Calculated properties

| formula | space group | system | theory | remark | result |
|---|---|---|---|---|---|
| ZnO | - | Ag–vacancy defect pair (Ag$_{Zn}$–Vac$_{O}$), in its lowest form at each charge | HSEsol | not checked against measurements | defect relaxation volume in charge state +2 at E$_F$ = E$_{VBM}$ 16.9 Å³; relaxation volume in charge state +2 with the Fermi level at the conduction band minimum 21.6 Å³; biaxial strain coefficient of the formation energy ((001) plane, tensile strain positive) in charge state +2, Fermi energy at the valence-band maximum -273 meV/%; rate of change of the formation energy with uniaxial-stress tensile strain along [100], q = +2, Fermi energy at the valence band edge, lowest value over orientations -112 meV/%; max. dE_f/dε over orientations (uniaxial stress ∥ [100], tensile ε > 0, q = +2, E$_F$ = E$_{VBM}$) -56 meV/% |
| 2H-MoS2 | P63/mmc | W on Mo's site next to a vacancy of S, 2H polytype, at the measured lattice, charge 0 | r²SCAN | such values missed their lab check, which had only other elements | S 2p BE(defective) − BE(pristine), initial state only, 2-atom mean for the lower-valued of 2 kinds of site at 4.0 Å from the defect centre 0.00 eV; sulfur 2p initial-state chemical shift in binding energy, referenced to the perfect lattice and averaged over the 2 atoms in the higher-valued of 2 distinct sets lying 4.0 Å from the centre of the defect 0.08 eV; initial-state Mo 3d core-level shift (CLS) in binding energy vs. pristine bulk, mean over 2 atoms 4.1 Å from the defect centre -0.03 eV; initial-state S 2p core-level shift (CLS) in binding energy vs. pristine bulk, mean over 2 atoms 4.6 Å from the defect centre 0.07 eV |
| AlN | - | Hf–Hf defect pair (Hf$_{Al}$–Hf$_{Al}$), charge -1, spin 1/2, about Cs symmetry | HSE | - | summed spin population Σρ(Al) 0.23 electrons; summed spin population Σρ(Hf) 0.50 electrons; summed spin population Σρ(N) 0.27 electrons |
| polar o-ZrO$_2$ with 6.25% of the cations replaced by Er and 1.56% of the O sites left vacant as compensation | - | (001) film at -2% biaxial strain, one quasi-random Zr30Er2O63 cell, uniform polarization reversal with the polar and spacer layers swapping roles | r2SCAN+rVV10 | this method missed its lab check; real films switch at far lower fields | homogeneous-switching coercive field from the path's steepest slope, forward 8.3 MV/cm; intrinsic coercive field from max. dE/dP along the path, backward switching 6.2 MV/cm |
| clean tetragonal SrTiO$_3$(001) with TiO$_2$ as the outermost layer | - | etch step PF3(g) → F (on 1 Ti) + PF2 (on 1 O and 1 Ti) (PF3 breaking its P-F bond), 1.21 nm² cell | rev-vdW-DF2//r2SCAN+rVV10 | not checked against measurements | activation energy from the adsorbed state 0.03 eV; TS energy relative to separated reactants -0.44 eV; reverse barrier 1.43 eV; max_(i<j) (E$_j$ − E$_i$) along the reaction path 0.03 eV |
| gaseous BCl2(NC4H8) | - | name: dichloro(pyrrolidino)borane | ωB97M-V//ωB97X-D3(BJ) | - | ΔE$_{relax}$ (cation, neutral geometry → cation geometry) -0.37 eV |
| O vacancy near the SiO$_2$/strained-Si$_{0.75}$Ge$_{0.25}$(110) interface, strain set by Si | - | 2.4 Å into the amorphous SiO2 from interface 1, at a site bonded to 2 Si, Fermi level at the VBM of Si0.75Ge0.25, against O2 molecules | HISS | one site in one model; not converged with the cell's size; not checked against measurements | formation energy of the defect with charge q = +2 8.06 eV |
| Ag-decorated Σ11 (113)[1$\bar{1}$0] STGB of FCC Rh | - | substituting for Rh, 8.35 solute atoms per nm² | PBEsol + Landauer transport | the same calculation in r2SCAN missed its lab check on pure metals' clean boundaries; may not be converged | solute contribution to the specific grain boundary resistance 0.352 fΩ m²; ASR (area-specific resistance) 0.554 fΩ m²; mean reflection coefficient for electrons 56.5 %; Landauer conductance divided by cross-sectional area 1.021 ×10¹⁵ S/m² |
| Mo/o-Hf$_{0.5}$Zr$_{0.5}$O$_2$/Mo stack in short circuit ((001)-oriented Pca2_1 film, (110)-oriented metal) | - | 8 cation planes thick, ordered alloy, bcc Mo strained to fit the film, abrupt single-domain model, polarization counted from cubic fluorite, with Ru in place of the metal of the electrode's first plane at its top interface, polarized toward the top interface, at the interface that the polarization points toward | r2SCAN+rVV10 | not checked against measurements; an electrode reconstructed | 2D density of O(film)···Ru(electrode) close contacts 7.6 per nm²; minimum O(film)–Ru(electrode) interatomic distance d$_{min}$ 2.13 angstrom; mean interfacial bond length between film O and electrode Ru 2.18 angstrom; 2D density of Zr(film)···Ru(electrode) close contacts 15.1 per nm²; minimum Zr(film)–Ru(electrode) interatomic distance d$_{min}$ 2.67 angstrom; mean interfacial bond length between film Zr and electrode Ru 3.19 angstrom |
| the gas-phase dissociative electron attachment e⁻ + W(CO)5(PMe3) → W(CO)4(PMe3)⁻ + CO | - | - | ωB97M-V//ωB97X-D3(BJ) | not checked against measurements | minimum energy thermochemically required for the reaction at 0 K 0.42 eV |
| amorphous mixed oxide of indium, gallium and zinc in the atomic proportions 1:4:1 | - | Ga atom (bonded to 5 O; 2.49 Å from the defect) at interstitial H (charge -1; as a hydroxyl; nearest metals Ga at 2.5 Å, Zn at 2.7 Å, In at 2.7 Å, Ga at 3.0 Å and In at 3.0 Å) | r²SCAN | such values missed their lab check; a learned potential made the glass; it may ionize in a larger cell; metals trap two of the electrons, and in HSE06 such forms are almost never as stable as charge +1; includes a lasting rearrangement of the glass | nuclear quadrupole coupling constant C_Q of ⁷¹Ga 14.9 MHz; quadrupolar asymmetry 0.83 |
| RhSi | Pnma | dissolved Cr, rich limits set by the pure elements or spontaneous vacancies, ignoring other compounds | optB86b-vdW on r2SCAN geometries | the same calculation in r2SCAN missed its lab check; this route is in doubt | Rh-rich equilibrium activation enthalpy of diffusion via V_Rh, with its most stable site as the zero of energy 5.59 eV; activation energy for Rh-vacancy-mediated diffusion at equilibrium under Si-rich conditions, referenced to the most stable site 3.80 eV |
| amorphous GeSe with one added Mo atom | - | mean over cells' lowest sites | HSE06 on r2SCAN geometries | not checked against measurements; a learned potential made the glass; an electronic state is unsure | ε(+2/+3) − E$_v$ 0.31 eV; ε(+1/+2) − E$_v$ 0.38 eV; ε(0/+1) − E$_v$ 0.57 eV |
| hydroxylated monoclinic HfO$_2$(001) surface bearing 7.6 bridging OH/nm², after 1.9 OH/nm² were substituted by Br | - | reaction OH(surface) + 1/2 Br2(g) → Br(surface) + 1/2 O2(g) + 1/2 H2(g), 1.05 nm² cell | HSE06//r2SCAN+rVV10 | not checked against measurements | mean energy change of the reaction on going from zero to this coverage 1.96 eV |
| InGaZnO$_4$ (amorphous, low density, 4.75 g/cm³) | - | Ga atom (neighbours O at 1.83, 1.84, 1.89 and 1.92 Å; nearest metal In at 3.09 Å; 4.25 Å from the defect) at an O vacancy with one H 4.1 Å away (charge 0; as H on metal; the missing O was bonded to 1 In and 2 Ga; the metals nearest to the vacant site are In at 1.7 Å, Ga at 2.3 Å, Zn at 2.3 Å, Zn at 3.8 Å and Ga at 3.8 Å) | HSE06 on r2SCAN geometries | a learned potential made the glass; this form is never the stable one in HSE06 | integrated s spin density within the atom's PAW sphere 0.002 electrons; p contribution to the atom's net spin in its projector augmented-wave (PAW) sphere 0.003 electrons; d-orbital spin population in the atom's PAW sphere 0.001 electrons |
| (Ca, Hf) co-doped layered hexagonal Al$_{0.67}$Sc$_{0.33}$N with 8.33% Ca and 8.33% Hf on the cation sites, layers held flat | - | stress-free, one quasi-random Al24Sc16Hf4Ca4N48 cell | HSE06 on r2SCAN+rVV10 geometries | not checked against measurements | ΔE vs. wurtzite (B4) 51.5 meV per formula unit |
| amorphous mixed oxide of indium, gallium and zinc in the atomic proportions 10:1:1 | - | O atom (bonded to 2 In and 1 Ga; 1.91 Å from the defect) at interstitial H (charge -1; as a hydroxyl; nearest metals In at 2.4 Å, In at 2.7 Å, In at 2.8 Å, Ga at 2.9 Å and In at 3.4 Å) | HSE06 on r2SCAN geometries | such values missed their lab check; a learned potential made the glass; the structure isn't a minimum in HSE06; it may ionize in a larger cell; metals trap two of the electrons, and in HSE06 such forms are almost never as stable as charge +1; includes a lasting rearrangement of the glass | oxygen-17 quadrupolar coupling C_Q 5.59 MHz |
| a 6-atom Mn cluster on bare RuO2(110) | - | lowest flat-lying form | GGA-PBEsol | the slab's magnetism may be an artefact | shortest Mn-Mn distance in the cluster 2.24 angstrom; shortest distance to a surface O atom 1.79 angstrom; overall charge state of the cluster from Bader charge analysis 4.35 e; m$_s$ of the cluster (Hirshfeld, net) 1.7 μ_B; cluster adhesion energy referenced to the unrelaxed gas-phase cluster in its supported shape (positive means bound) 17.15 eV |
| gaseous Si(vinyl)4 | - | name: tetravinylsilane | binary-encounter-Bethe (BEB) theory on G0W0 levels//ωB97X-D3(BJ) | not checked against measurements | electron-impact ionization rate constant (Maxwellian EEDF, T$_e$ = 2 eV) 6.9e-16 m³/s; electron-impact ionization rate constant (Maxwellian EEDF, T$_e$ = 3 eV) 5.6e-15 m³/s; electron-impact ionization rate constant (Maxwellian EEDF, T$_e$ = 5 eV) 3.5e-14 m³/s; electron-impact ionization rate constant (Maxwellian EEDF, T$_e$ = 10 eV) 1.8e-13 m³/s |
| alpha-quartz SiO$_2$ | P3$_2$21 | C–vacancy defect pair (C$_{Si}$–Vac$_{O}$), net spin 0 μB at charge -2 and 1 μB at charge -3, in a metastable form at charge -2 | HSE | it has rearranged away from the named sites; an unsure charge correction; one vibration describes it poorly; from an extrapolated curve; such values missed their lab check | HR factor, q = -3, starting at the q = -2 geometry 190 |
| Mo(110), with half a layer of O in threefold hollows (2×1) | - | C atom (in C12H27HfO3; bonded to O and 3 C; one of 3 alike) of reacted Hf(OtBu)4 (split into C12H27HfO3 (on O) and C4H9O (on Mo)), coverage 0.55 per nm² | PBEsol ΔSCF on r2SCAN+rVV10 geometries | not checked against measurements; other products may be lower | core-level C 1s binding-energy shift (relative to C bonded to O and 3 C in gaseous Hf(OtBu)4, after adding the adsorbate-free surface's work function) -0.33 eV |
| 2H-MoTe2 (P63/mmc) with N on 6.25% of the Te sites (1.6×10²¹ cm⁻³) | - | bulk layered crystal, periodic array of neutral dopants, at the undoped r2SCAN+rVV10 lattice, no spin-orbit coupling | LAK on r2SCAN+rVV10 geometries | not checked against measurements | calculated band center of the lowest impurity band in the band gap, measured from the valence band maximum 0.63 eV; calculated bottom of the lowest impurity band in the gap, above the valence band edge 0.31 eV; calculated upper band edge of the lowest dopant band within the bandgap, referenced to the VBM 1.25 eV; lowest gap impurity band occupation 50 %; N contribution to the lowest impurity band within the band gap 3 %; N-neighbor fraction of the lowest IB in the gap 66 % |
| •C(C)_3 defect near the interface of SiO$_2$ on diamond(111) | - | 0.7 Å into the diamond from interface 1, total charge 0, reaction: C• + H2 → C-H + H | r2SCAN + transition-state theory with a kT/h prefactor | one path at one site in one model; not checked against measurements | common logarithm of the forward rate coefficient in s⁻¹, with zero-point correction, at 125 °C 6.6; common logarithm of the forward rate coefficient in s⁻¹, with zero-point correction, at 400 °C 9.4; log10 of the backward rate constant in s⁻¹, including ZPE correction, at 125 °C 8.0; log10 of the backward rate constant in s⁻¹, including ZPE correction, at 400 °C 10.2 |
| bixbyite In$_2$O$_3$ | - | substitutional Cd impurity at the In site (Cd$_{In}$), charge 0, spin 1/2, on the In site with 6 O at a mean 2.19 Å, about C2 symmetry, nucleus: In with 6 O at 2.13 to 2.23 Å, 2.22 Å from the atom with the most spin, mean of 2 alike | PBEsol on HSE06 geometries | the isotropic part lacks core polarization | A$_{iso}$(¹¹⁵In) -39.3 MHz; axial hyperfine parameter b for indium-115 (with A∥ = a + 2b) 0.80 MHz |